Task: estimate the r2SCAN+rVV10 result for anatase-phase TiO$_{2}$ in which cerium replaces 2 of the titanium atoms in 8 formula units (single quasirandom configuration, fully relaxed at zero pressure) (remark: this method missed its lab check; the rutile cell is partly reconstructed; the anatase cell is partly reconstructed; these methods wrongly put other TiO2 phases below rutile).
Answer: total-energy difference (this phase minus rutile) -110.3 meV per formula unit

Q: What does ωB97M-V//ωB97X-D3(BJ) give for gaseous MgF (name: magnesium monofluoride) (remark: not checked against measurements)?
A: The vertical ionization energy is 7.81 eV, the IP_ad is 7.76 eV, the vertical electron affinity (VEA) is 1.37 eV, the EA_adiab is 1.41 eV and the vertical detachment energy (VDE) of the anion is 1.45 eV.

Task: estimate the r2SCAN+rVV10 result for (001)-oriented polar orthorhombic Hf$_{0.5}$Zr$_{0.5}$O$_{2}$ (space group Pca2_1) between short-circuited (110)-oriented molybdenum electrodes (8 cation planes thick, ordered alloy, bcc Mo strained to fit the film, abrupt single-domain model, polarization counted from cubic fluorite, polarized from bottom to top, with one O vacancy between cation planes 3 and 4 from the bottom, on a site that is fourfold in the bulk, one per 79 Å², neutral cell, planes counted from the interface that the polarization points away from) (remark: not checked against measurements).
Answer: DOS at the Fermi level in cation layer 7 0.0085 per eV per cation and DOS at the Fermi level in cation layer 8 0.17 per eV per cation

Task: estimate the transition-state theory on rev-vdW-DF2//r2SCAN+rVV10 result for the reaction O-H* + HfCl4 → O-HfCl3* + HCl at a full inhibitor layer of aniline (bound by aniline + OH* → C6H6N* + H2O; 4.2 per nm²) on OH-terminated amorphous HfO$_{2}$ (6.7 OH nm⁻²) (1.19 nm² periodic slab, gas held at 10 Pa) (remark: not checked against measurements; one patch of a glass that a learned potential made; with estimated vibrations).
Answer: log10(net TOF / s⁻¹) at 150 °C, without competing reactions -11.7, log10(net TOF / s⁻¹) at 250 °C, without competing reactions -9.9 and log10(net TOF / s⁻¹) at 350 °C, without competing reactions -8.6

Task: estimate the DD-PBE0 on r2SCAN geometries result for interstitial Na in amorphous Al$_{3}$O$_{3}$N (Fermi level in the centre of the gap) (remark: not checked against measurements; a learned potential made the glass).
Answer: most stable charge state 1 e

Q: What does r2SCAN-D4/SMD//B3LYP-D4 give for the aqueous reaction of water with the GeO$_{2}$ model cluster Ge(OH)$_{2}$F-OGe(OH)$_{3}$ that breaks the Ge–O bond (+3 explicit H2O, pure H2O, associative) (remark: this method missed its lab check)?
A: The Δ‡G at 25 °C (greatest increase from the reactants or any preceding local minimum) is 20.5 kJ mol⁻¹ and the log10 of the Eyring rate constant per bond (s⁻¹) in pure water at 25 °C is 9.2.

Q: What does HSE06 on r2SCAN geometries give for an H atom (neighbours Ga at 1.58 Å (which has 3 O), In at 2.23 Å (4 O); nearest O at 2.29 and 2.47 Å) at an O vacancy holding one H (charge 0; as H on metal; the missing O was bonded to 2 In, 1 Ga and 1 Zn; nearest metals In at 2.0 Å, In at 2.1 Å, In at 2.5 Å, Zn at 2.6 Å and Ga at 3.2 Å) in amorphous In-Ga-Zn oxide (In:Ga:Zn = 3:1:1) (remark: not checked against measurements; a learned potential made the glass; this form is never the stable one in HSE06)?
A: The isotropic part of the ¹H hyperfine tensor is 42.5 MHz, the smallest-magnitude principal value of the ¹H hyperfine tensor is 40.6 MHz, the ¹H A-tensor principal value (middle by absolute value) is 42.3 MHz and the largest-magnitude eigenvalue of the ¹H hyperfine matrix is 44.8 MHz.

Q: What does ωB97M-V//ωB97X-D3(BJ) give for gaseous C2F5I (name: pentafluoroiodoethane) (remark: not checked against measurements)?
A: The EA_adiab is 1.38 eV and the vertical detachment energy (VDE) of the anion is 2.94 eV.

Task: estimate the PBE0-D3(BJ) result for the gas-phase reaction SnMe3(OMe) → SnMe3 + OMe.
Answer: Sn-O bond distance to the departing ligand in the reactant complex 1.986 Å, summed Wiberg-Mayer bond order to the departing ligand 0.69, k$_{rel}$ (relaxed force constant) of the bond undergoing dissociation 294 N/m, QTAIM charge of the leaving ligand in the reactant -0.68 e and D$_{e}$ (frozen fragment geometries) 348 kJ mol⁻¹

Task: estimate the HSE06 on r2SCAN geometries result for a Ga atom (bonded to 4 O at 1.81 to 1.85 Å) in amorphous In-Ga-Zn oxide (In:Ga:Zn = 3:1:2) (defect-free, quenched sample 1) (remark: such values missed their lab check; a learned potential made the glass).
Answer: ⁷¹Ga NMR quadrupolar coupling parameter C_Q 20.9 MHz

Q: What does RPBE//rev-vdW-DF2 give for CH$_{3}$C(C)CHC(CH$_{3}$)CO* → CH$_{3}$C(C)CHCCH$_{3}$* + CO* on Ru(0001) (remark: not checked against measurements)?
A: The reaction energy at infinite separation of the adsorbed species is -0.47 eV.

Task: estimate the r²SCAN result for an In atom (bonded to 6 O; 2.58 Å from the defect) at interstitial H (charge +1; as a hydroxyl; nearest metals Zn at 2.5 Å, Zn at 2.5 Å, In at 2.6 Å, Zn at 2.7 Å and In at 2.7 Å) in In-Ga-Zn oxide (amorphous, 1:1:4 metal atomic ratio) (remark: not checked against measurements; a learned potential made the glass; includes a lasting rearrangement of the glass; without the cell's charged background, about 0.2 eV higher per unit of positive charge; with the core hole its sign may differ).
Answer: ΔE$_{B}$(In 1s, initial state) with respect to the pristine-film In average -0.28 eV and defect-induced initial-state shift in the In 1s binding energy of the same atom 0.10 eV

Task: estimate the PBE0-D3(BJ)//ωB97X-D3(BJ) result for the gas-phase ion-pair formation e⁻ + InMe(dmae) → InMe⁻ + dmae⁺ (rearranged) + e⁻ (dmae: 2-dimethylaminoethoxo) (remark: not checked against measurements).
Answer: 0 K thermochemical threshold energy 7.05 eV

Task: estimate the r2SCAN+rVV10 result for Sn(OtBu)4 adsorbed on α-cristobalite SiO2(101) with 4.9 single silanols per nm² (undissociated, 0.61 molecules/nm²).
Answer: shortest O-H···O hydrogen bond length, from surface H to acceptor O 1.72 Å, largest change in C-O bond length on adsorption 0.028 Å and largest change in Sn-O bond length on adsorption 0.024 Å

Task: estimate the optB88-vdW//r2SCAN+rVV10 result for RuO4 adsorbed on a full inhibitor layer of acetic acid (bound by AcOH → C2H3O2* + ½ H2; 6.7 per nm²), less one molecule per cell, on bare copper(111) (surface cell area 1.48 nm²) (remark: not checked against measurements; the inhibitors move aside, over an unknown barrier).
Answer: adsorption energy of the intact molecule, negative when bound -1.75 eV

Q: What does r²SCAN give for an Au interstitial in 4H-SiC?
A: The r$_{min}$(Au–C), charge state q = +1 is 1.96 Å, the r$_{min}$(Au–C), charge state q = 0 is 1.98 Å and the r$_{min}$(Au–C), charge state q = -1 is 2.05 Å.

Task: estimate the PBEsol (partly with r2SCAN force constants) + T-matrix and Boltzmann transport result for Er on the Mg site in periclase (MgO) (+1 charge state, excluding phonon scattering by free carriers) (remark: the same calculation in r2SCAN missed its lab check on dopants that give free carriers; the defect's scattering is probably a little low).
Answer: phonon thermal conductivity at 300 K and a defect density of 1 × 10¹⁷ cm⁻³ 54.2 W/m·K, 300 K lattice thermal conductivity at a defect density of 1E18 cm-3 53.8 W/m·K, lattice thermal conductivity at 300 K for a defect concentration of 1 × 10¹⁹ cm⁻³ 50.7 W/m·K, k$_{ph}$ (300 K, defect conc. 1e20 cm⁻³) 36.6 W/m·K and κ$_{ph}$ (T = 300 K, n$_{def}$ = 1 × 10²¹ cm⁻³) 14.0 W/m·K

Q: What does ωB97M-V/SMD//B3LYP-D4 give for GeH(GeH$_{3}$)(SiH$_{3}$)-GeH$_{3}$(aq) (reactant, before attack at the bond written as a dash)?
A: The Wiberg bond order (WBO) of the germanium–germanium bond to the leaving group is 0.99, the intrinsic atomic orbital partial charge on the central germanium atom is -0.03 e, the IAO charge on the leaving Ge is 0.28 e, the highest occupied orbital eigenvalue ε$_{H}$ is -9.323 eV and the energy of the lowest unoccupied molecular orbital (which may be diffuse) is 1.135 eV.

Task: estimate the r2SCAN+rVV10 result for pseudomorphic Al on bare TiN(111), ending in Ti (1 monolayer) (remark: the slab's magnetism may be an artefact).
Answer: vacuum level relative to the Fermi level 4.09 eV, shortest distance between the first layer and substrate Ti atoms 2.80 Å, atoms-in-molecules (AIM) charge per atom of the first layer -0.43 e and magnitude of the topmost atomic layer's Hirshfeld magnetic moment per atom (spin only) 0.00 μ_B

Task: estimate the r2SCAN+rVV10 on r2SCAN geometries result for one impact of a neutral 25 eV H atom on Si(100)-2×1 fully covered by F-Si-Si-F dimers (incident along the normal, on a line that passes 1.31 Å from Si 2.5 Å below the top and 0.63 Å from Si 3.9 Å below the top, slab at 0 K, at the moment of the greatest force on the projectile) (remark: not checked against measurements; one trajectory, not a mean).
Answer: potential energy relative to the slab at rest and the projectile at infinity 18.44 eV

Q: What does r²SCAN give for an O atom (bonded to 1 Ga and 3 Zn; to 1 Ga and 2 Zn without the defect; 3.95 Å from the defect) at interstitial H (charge -1; as a hydroxyl; nearest metals Zn at 2.4 Å, Zn at 2.5 Å, Zn at 2.5 Å, Ga at 2.7 Å and In at 2.8 Å) in In-Ga-Zn oxide (amorphous, 5:1:6 metal atomic ratio) (remark: such values missed their lab check; a learned potential made the glass; it may ionize in a larger cell; metals trap two of the electrons, and in HSE06 such forms are almost never as stable as charge +1; includes a lasting rearrangement of the glass; the sign means little, as η is near 1)?
A: The ¹⁷O C_Q is -1.63 MHz and the η$_{Q}$ is 0.97.

Task: estimate the transition-state theory on r2SCAN+rVV10 result for the reaction Al-O + H2O → Al-OH + H-O of one molecule with one Al-O bond in non-crystalline Zr$_{2}$Al$_{2}$O$_{7}$ (at a representative 1.81 Å Al–O bond, with the attacked Al coordinated by 5 O, and the leaving O by 1 Al and 2 Zr at 112° and 133° to that bond) (remark: not checked against measurements; a learned potential made the glass; other bonds change too; may be several orders of magnitude too high; the search is unsure in glasses with a metal; rough, as the saddle's unstable mode wasn't resolved; the attacked bond doesn't fully break; a higher saddle may lie on the way; no tunnelling or back reaction).
Answer: decadic logarithm of the rate in s⁻¹, normalised per bond, with the dissolved molecules in equilibrium with 1 bar of gas at 25 °C -14.6

Task: estimate the transition-state theory on HSE06-D3(BJ)//r2SCAN+rVV10 result for the reaction N-H* + Hf(MeCp)2Me(OMe) → N-Hf(MeCp)2(OMe)* + CH4 (Hf(MeCp)2Me(OMe) = methoxo(methyl)bis(methylcyclopentadienyl)hafnium) on AlN(0001), with NH2 on three in four of the top Al atoms and NH3 on the rest (1.00 nm² cell, gas at 10 Pa) (remark: r2SCAN+rVV10 missed its lab check on sticking probabilities; an approximate top, which may be no true saddle; the polar slab has an unscreened field; the saddle may be that of another motion).
Answer: Arrhenius activation energy of the reaction from the adsorbed state at 250 °C 2.20 eV, base-10 logarithm of the unimolecular rate constant from the adsorbed state in s⁻¹ at 250 °C -9.8, log k$_{b}$ (base 10, backward reaction, s⁻¹) at 250 °C -3.4 and log10 of the fraction of impinging molecules that react at 250 °C -20.2

Task: estimate the r2SCAN on HSE06 geometries result for Cr on the Ga site in β-Ga$_{2}$O$_{3}$ in C2/m, monoclinic (charge +2, spin 1/2, on the Ga site with 4 O at a mean 1.84 Å, about Cs symmetry, nucleus: Ga with 6 O at 1.91 to 2.14 Å, 3.4 Å from the atom with the most spin, mean of 2 alike) (remark: the isotropic part lacks core polarization; in a test radical the isotropic part was over 25% off the all-electron value).
Answer: Fermi contact term for ⁶⁹Ga 10.5 MHz and axial hyperfine coupling constant b of ⁶⁹Ga (with A∥ = a + 2b) 0.48 MHz